DFT results

When Ga4PN3 (space group P-43m, No. 215) is calculated with DFT (PBE), the atomic volume is 14 Å^3/atom. We ran DFT (PBEsol) on a freestanding sheet of Y6I5Cl and found that its DOS near EF (about ±0.4 eV) is 1.082 states/eV per atom. When a V_Mg⁰ center in magnesium silicon arsenide (MgSiAs2) (space group R-3m, No. 166) (52 atoms per supercell, pure elements as reference) is calculated with DFT (PBEsol), the formation enthalpy is 1.6 eV. When a neutral Ge vacancy in SiGe (space group R-3m) (64-atom cell, Ge-rich) is calculated with DFT (PBEsol) (remark: doubtful), the formation enthalpy is 2.3 eV. When a (110)-oriented ZrSnS4 surface (space group Imma, No. 74) (t_film = 7.6 Å) is calculated with DFT (r2SCAN), the ionization potential is 6.4 eV. When a Zn_Ga center in InGa2As2Sb (space group Cm, No. 8) (ε_biaxial = -1%, strain plane (001) in the ordered-cell basis, doping level 1/10) is calculated with PBE+D3 (remark: doubtful: it includes the strain energy of another functional's geometry), the substitution energy E_sub is 0.2 eV. Experiment gives Ti (P63/mmc) a vacancy formation energy of 1.27 eV. We ran DFT (PBE) on a neutral Ti vacancy in α-Ti (space group P63/mmc) (36-atom cell, from the pure elements) and found that its formation enthalpy is 2.1 eV. We ran DFT (PBEsol) on an Al_Sn center in Ag6InSn (space group P4/mmm, No. 123) (1 of 4 replaced) (remark: doubtful) and found that its DOS near EF (about ±0.4 eV) is 0.293 states/eV per atom. When a Sn_Si center (site 2 of 2) in TaTi3Si4 (space group Pmmm, No. 47) (25% Sn substitution) is calculated with DFT (r2SCAN), the unit-cell edge length a is 3.664 Å, the lattice parameter b is 4.560 Å, the length of lattice vector c is 7.713 Å, the mean dopant-site bond length (CN = 12) is 2.915 Å and the relative variation of the volume per atom is 8.920 %. When a (101)-oriented KInTe2 surface (space group I4/mcm, No. 140) (t_film = 8.5 Å) is calculated with HSE06@PBE, the calculated lowest direct bandgap is 2.188 eV. When ordered Al0.5In0.5P0.25As0.75 (space group Amm2, No. 38) is calculated with SevenNet-l3i5 (machine-learned potential), the formation energy per atom is -0.4 eV per atom. When ordered CdS0.5Se0.5 (space group R3m, No. 160) is calculated with HSE06@PBE, the calculated lowest direct bandgap is 1.521 eV. When WMoS4 (space group P-6m2) is calculated with r2SCAN+D3(BJ), the Hill-averaged shear modulus GH is 43.00 GPa, the E_VRH is 104.5 GPa, the C11 is 245.9 GPa, the C12 is 60.09 GPa, the C13 is 10.11 GPa and the C33 is 54.08 GPa. We ran DFT (PBE) on the (0001) surface of corundum-type In2O3 (space group R-3c) (9.7 Å film) and found that its γ_surf is 1.1 J/m². We ran DFT (PBE) on W substituting for V in VTaC2 (space group P4/mmm) (12.5% W) and found that its DOS near EF (about ±0.4 eV) is 0.493 states/eV per atom. We ran WC on a Sn_Ga center in Ga3Al3As3SbP2 (space group P31m, No. 157) (1 of 9 replaced) (remark: doubtful: it includes the strain energy of another functional's geometry) and found that its substitution energy E_sub is 1.2 eV. We ran PET-OMat-S (machine-learned potential) on a neutral Te vacancy (site 2 of 4) in WMo3Se4Te4 (space group Pm) (24-atom cell, from the pure elements) (remark: doubtful: it includes the strain energy of another functional's geometry) and found that its formation enthalpy is 2.5 eV. We ran DFT (PBEsol) on a (11-20)-oriented SnGe2SeTe2 surface (space group P3m1, No. 156) (t_film = 4.2 Å) and found that its ⟨dNN⟩ is 2.691 Å, its geometric slab thickness excluding atomic radii is 2.325 Å and its minimum interatomic distance is 2.555 Å. We ran DFT (LDA) on a (0001)-oriented hcp terbium surface (space group P6_3/mmc, No. 194) (t_film = 5.6 Å) and found that its magnetization M is 6.1 μ_B/atom. When a (010)-oriented ordered In0.5Ga0.5Sb surface (space group Cm, No. 8) (t_film = 11.4 Å) is calculated with PBE+D4 (remark: doubtful: it includes the strain energy of another functional's geometry), the γ_surf is 0.6 J/m². When Li4SeSO8 (space group P-1, No. 2) is calculated with r2SCAN+rVV10 (remark: doubtful: it includes the strain energy of another functional's geometry), the ΔE_mix vs. P21/c Li2SO4 and P21/c Li2SeO4 is 2.676 meV per atom. When the (110) surface of ZrSi2 (space group Fddd) (6.6 Å film) is calculated with PET-OMAD-S (machine-learned potential), the γ_surf is 2.0 J/m². We ran DFT (r2SCAN) on a (100)-oriented RuCuAl4 surface (space group I422, No. 97) (t_film = 8.9 Å) and found that its DOS near EF (about ±0.2 eV) is 0.503 states/eV per atom. When Ca2F3Cl (space group R3m, No. 160) is calculated with DFT (PBE) (remark: without LO-TO splitting), the maximum zone-center phonon frequency (no LO-TO splitting) is 358 cm-1. We ran DFT (PBE) on N substituting for O (site 4 of 4) in PbGe2SiO8 (space group C2) (6.25% N) and found that its unit-cell edge length a is 7.120 Å, its lattice parameter b is 7.151 Å, its length of lattice vector c is 7.760 Å, its mean separation between the doped site and its nearest neighbour (NN) is 1.900 Å and its relative variation of the volume per atom is 0.556 %. We ran PBE+D3(BJ) on a freestanding sheet of ordered Hf0.5Zr0.5S2 (space group C2/m, No. 12) (1L nanosheet) and found that its EA is 5.2 eV. We ran DFT (r2SCAN) on the (001) facet of clinocervantite (diantimony tetroxide) (t_film = 14.3 Å) and found that its work function Φ is 6.7 eV. We ran WC on Al3P2As (space group Imm2) and found that its calculated largest energy gap near the Fermi level is 1.340 eV and its calculated HOMO-LUMO gap is 1.340 eV. When Li3AgF4 (space group Im-3m, No. 229) is calculated with DFT (PBEsol), the mass density is 4.146 g/cm3, the ⟨dNN⟩ is 2.370 Å, the unit-cell edge length a is 5.473 Å, the mean Ag–neighbor distance (8 nearest neighbors) is 2.370 Å and the mean Li–neighbor distance (8 nearest neighbors) is 2.370 Å. We ran MACE-MPA-0+D3(BJ) (machine-learned potential) on a Mg_Al center (6-fold site) in Sc3YAl2N6 (space group C2, No. 5) (1 of 6 replaced) and found that its substitution energy E_sub is 0.5 eV. We ran DFT (PBEsol) on a neutral N vacancy (next to 1 Si) in ZnSiN2 (space group R3m) (28-atom cell) and found that its maximum host-atom displacement Δr_max is 0.276 Å. When a (100)-oriented D023 hafnium trialuminide surface (t_film = 9.8 Å) is calculated with DFT (r2SCAN) (remark: doubtful: it includes the strain energy of another functional's geometry), the γ_surf is 1.8 J/m².